{"compound": "Si on the Ti sublattice at the (113) twin in C54 TiSi2", "system": "solute loading 1.4 atoms nm⁻², a the shortest axis, c the longest", "method": "RPBE", "remark": "not checked against measurements", "E_seg (best site, relative to the matching site in bulk TiSi2, negative if bound) [eV]": -2.10}